Ni3Al [Pm-3m], L12 structure, in tension along [110], other stresses relaxed / GGA-PBEsol / tensile Cauchy stress σ at a strain of 1% 2.48 GPa / tensile Cauchy stress σ at a strain of 2.5% 5.52 GPa / tensile Cauchy stress σ at a strain of 5% 8.76 GPa / tensile Cauchy stress σ at a strain of 6.2% 9.52 GPa / tensile Cauchy stress σ at a strain of 7.5% 9.82 GPa / tensile Cauchy stress σ at a strain of 10% 9.45 GPa
decomposition of surface-bound SiIOH to surface-bound OH and SiI on silicon-terminated Mo₅Si₃(110) / harmonic transition-state theory on r2SCAN+rVV10//rev-vdW-DF2 (remark: the same calculation in rev-vdW-DF2 missed its lab check on barriers; the barrier may be too low, as DFT didn't follow the whole path) / log10(k1/s⁻¹), forward step, T = 200 °C 2.8 / log10(k1/s⁻¹), forward step, T = 300 °C 4.4 / log10(k1/s⁻¹), forward step, T = 400 °C 5.6 / log10 of the reverse rate coefficient in s⁻¹ per surface site at 300 °C, for unit coverages of the reacting species 6.1
C-type Dy₂O₃, platinum substitutional on dysprosium, Wyckoff 24d, CN = 6 (O), d_avg = 2.28 Å, μi = μi(elemental phase) / rev-vdW-DF2 with HSE06 band edges (remark: the guest's 4f shell is frozen; not checked against measurements) / defect formation energy at mid-gap 9.39 eV / favoured charge state with the Fermi energy at the middle of the band gap -1 e
amorphous HfO2 with 6.7 F per nm², Hf atom (bonded to 3 N and 5 C, and to F of the surface) of intact adsorbed HfCp(NMe2)3, coverage 0.84 per nm² / r2SCAN ΔSCF on r2SCAN+rVV10 geometries (remark: not checked against measurements; one small patch, and a learned potential made the glass; the surface is metastable, as it has a lower form; less sure for a transition metal in a compound) / Hf 4f7/2 core-level shift relative to Hf bonded to 3 N and 5 C in gas-phase HfCp(NMe2)3 1.63 eV / initial-state part of the Hf 4f7/2 shift (relative to Hf bonded to 3 N and 5 C in gaseous HfCp(NMe2)3) 2.57 eV / final-state (screening) part of the Hf 4f7/2 shift (relative to Hf bonded to 3 N and 5 C in gaseous HfCp(NMe2)3) -0.94 eV
SiO₂(101) surface (α-cristobalite) bearing 4.9 OH/nm² as single silanols, reaction O-Cr(acac)2* + H2O → O-Cr(OH)(acac)* + Hacac (co-reactant's ligand exchange; following O-H* + Cr(acac)3 → O-Cr(acac)2* + Hacac; the grafted Cr is bonded to one O and one OH of the surface), 1.63 nm² simulation cell / HSE06-D3(BJ)//r2SCAN+rVV10 (remark: r2SCAN+rVV10 missed its lab check on barriers; a lower path may exist; the path ends above the lowest product, and the step's own rise may be far lower; the saddle may be that of another motion) / overall activation energy, largest rise from any state to a later one, with desorption included 2.81 eV
the aqueous cleavage of the Si-Br bond of Si(SiH3)3-Br (a cluster model of silicon after a halogen's etch) by HF2⁻, 4 further explicit waters, etchant at 1 mol/L, associative path / r2SCAN-D4/SMD//B3LYP-D4 (remark: this method missed its lab check; no saddle was found, so a constrained structure stands in for it; in ωB97M-V/SMD it lies below a neighboring minimum, so is no barrier from that side) / Gibbs free energy change at 25 °C from the separated reactants to transition state 1 (Si-F bond-forming step) 23.2 kJ mol⁻¹
individual Sn atom on the (110) surface of Nb / r2SCAN+rVV10 (remark: this method missed its lab check on barriers) / surface migration energy by the hopping mechanism, easiest direction 0.261 eV
H adsorbed on the Al/Ni-terminated (110) surface of NiAl with 6.4 preadsorbed O atoms per nm², periodic surface cell of 0.94 square nanometres / optB88-vdW//rev-vdW-DF2 (remark: the same calculation in rev-vdW-DF2 missed its lab check on clean surfaces; the search may have missed a lower arrangement of the layer) / E_f [reference species: H₂(g)] -0.24 eV / change in adsorption energy relative to the clean surface (positive = weaker binding) 0.01 eV
Ag3 Sn1 [#59], D0a, b < c < a, uniaxial tension along [100], other stresses relaxed / r²SCAN / lateral strain normal to both the tensile axis and [010] at 1% elongation -0.4 % / lateral strain normal to both the tensile axis and [010] at 2.5% elongation -1.0 % / lateral strain normal to both the tensile axis and [010] at 5% elongation -2.3 % / lateral strain normal to both the tensile axis and [010] at 7.5% elongation -3.8 % / lateral strain normal to both the tensile axis and [010] at 8.8% elongation -4.3 % / lateral strain normal to both the tensile axis and [010] at 9.3% elongation -4.6 %
alpha-Al₂O₃ [#167], zirconium substitutional on aluminum paired with a calcium substitutional on aluminum, charge +2, spin 1, about C1 symmetry, nucleus: Al with 6 O at 1.80 to 2.19 Å, 2.19 Å from the atom with the most spin / r2SCAN on HSE06 geometries / aluminum-27 nuclear quadrupole coupling eQV_zz/h -6.42 MHz / Voronoi spin population of the atom -0.005 electrons
Si3 Ti5 [#193], C bound to the Ti vacancy, minimum-energy V_Ti site, C neighbors: 5 Ti / r2SCAN+rVV10 on rescaled r2SCAN geometries (remark: not checked against measurements; includes the vacancy's move to another kind of site; a site further from the vacancy may bind it more) / interstitial C–vacancy binding energy without zero-point correction (positive = attractive) -1.55 eV / vacancy trap binding energy for the carbon interstitial (attraction positive, r2SCAN ZPVE included) -1.54 eV
HfSiO4 [I41/amd], B on Si's site next to F on O's site, charge -1, spin 1/2, about Cs symmetry, nucleus: O with 1 Si at 1.65 Å and 2 Hf at 2.08 to 2.25 Å, 2.85 Å from the atom with the most spin, mean of 2 alike / HSE (remark: this charge is never the stable one) / PAW-sphere p spin population of the atom 0.029 electrons
added Ta atom in a-Si₂N₂O, averaged over cells with only the lowest-energy site of each counted / r²SCAN (remark: not checked against measurements; a learned potential made the glass; the guest binds to a flaw of the glass in some cells) / ε(+3/+2) − Ev 0.13 eV / ε(+2/+1) − Ev 0.68 eV / ε(+1/0) − Ev 1.93 eV
Si2 V1 [#180], vanadium vacancy paired with carbon in an interstitial position, in a hole beside the vacant site / PBEsol + defect scattering theory (remark: not checked against measurements; only the initial slope, as a whole at.% may add far less) / Tr(Δρ0)/(3c) (c → 0) 81.4 μΩ cm per at.%
cubic InP [#216], titanium substitutional on indium, charge +1, atom: In with 4 P at 2.55 to 2.61 Å, 4.2 Å from the defect / PBEsol ΔSCF on r2SCAN geometries (remark: such values missed their lab check, which had only other elements; one k-point can split like atoms by about 0.3 eV) / ΔBE(In 3d) vs. defect-free bulk 0.24 eV
wurtzite AlN, titanium substitutional on aluminum paired with a carbon substitutional on nitrogen, charge -1, spin 1/2, about Cs symmetry, nucleus: Al with 4 N at 1.85 to 1.90 Å, 3.14 Å from the atom with the most spin, mean of 2 alike / r2SCAN on HSE06 geometries / Voronoi spin population of the atom 0.006 electrons
rutile SnO₂, copper substitutional on tin, charge 0, spin 3/2, about C2v symmetry, nucleus: Sn with 6 O at 2.02 to 2.22 Å, 3.92 Å from the atom with the most spin, mean of 2 alike / r2SCAN on HSE06 geometries (remark: the ground state is unsure) / Voronoi spin population of the atom -0.006 electrons
interstitial-type O defect near the interface of an orthorhombic Hf₀.₅Zr₀.₅O₂(100) layer on non-crystalline SiO₂, 4.8 Å inside a-SiO₂ from interface 1, Si coordination number 2 (q = 0) and 2 (q = -2) / HISS (remark: one site in one model; the defect moves or rebonds away from this site; its depth differs with its charge; the same calculation in HSE06 missed its lab check) / effective electron correlation energy, U_eff, of the defect in charge state -1 -0.36 eV
H₃PO₄-promoted Si–N hydrolysis of the silicon nitride model cluster Si(OH)₃-NHSi(NH₂)₃ in water, with 3 extra explicit water molecules and 1 M etchant, via an associative route / PBE0-D3(BJ)/SMD//B3LYP-D4 (remark: this method missed its lab check; the change with temperature is unreliable; ωB97M-V's Si-N barriers are far below those from measured etch rates) / log10 of the reaction rate per bond in 1/s from the Eyring equation at 80 °C with 1 M etchant 2.7 / log10 of the reaction rate per bond in 1/s from the Eyring equation at 160 °C with 1 M etchant 4.6
amorphous In-Ga oxide (In:Ga = 2:1), Ga atom (neighbours O at 1.81, 1.87, 1.88 and 1.94 Å; nearest metal Ga at 2.89 Å; 2.6 Å from the defect) at an O vacancy (charge +2; the missing O was bonded to 2 In and 1 Ga; nearest metals Ga at 2.6 Å, In at 2.6 Å, In at 2.8 Å, In at 3.2 Å and In at 3.4 Å) / r²SCAN (remark: such values missed their lab check; a learned potential made the glass; includes a lasting rearrangement of the glass) / ⁷¹Ga QCC (C_Q) 33.2 MHz / electric-field-gradient (EFG) asymmetry η 0.27
amorphous indium gallium zinc oxide with an atomic ratio of In:Ga:Zn = 3:2:1, O atom (bonded to 1 In, 2 Ga and 1 Zn at 1.85 to 2.32 Å), quenched structure 7, no defects / r2SCAN with semicore states (remark: such values missed their lab check; a learned potential made the glass) / ¹⁷O quadrupole coupling C_Q (eQV_zz/h) 3.23 MHz
Cu_3/θ-TaN(0001):NH (1 ML, on the next N sites), lowest-energy structure lying parallel to the surface / GGA-PBEsol (remark: an idealized termination) / d_min(N_surf) 1.93 Å / net atomic charge summed over the cluster, Bader method 1.27 e / adhesion energy relative to the free cluster frozen in its supported geometry (positive = bound) 2.23 eV
Al3Nb [I4/mmm], added Nb atom, having taken the site of one Al, which it pushed off, D022 structure / r2SCAN + defect scattering theory (remark: not checked against measurements; only the initial slope, as a whole at.% may add far less; less reliable, as a host atom has left its site; may not be converged with the cell's size) / Tr(Δρ0)/(3c) (c → 0) 426 μΩ cm per at.% / dρ_0,a/dc (c → 0) 440 μΩ cm per at.% / c-axis residual resistivity per atomic percent in the dilute limit 397 μΩ cm per at.%
amorphous Nb2O5, one H2O molecule / rev-vdW-DF2 on r2SCAN+rVV10 geometries (remark: not checked against measurements; a learned potential made the glass; for the intact gas, which may also react with the glass; in some cells one of the path's saddles is unconfirmed, so the barrier may be too low, or a lower path may be missing, or what the saddle joins is unconfirmed, or the barrier is only a lower bound for its path, or counted from a lower form of the glass, or the energy may include a settling of the glass) / energy barrier for diffusion along the easiest path through the glass (highest point minus lowest-energy site, median of 5 supercells) 1.33 eV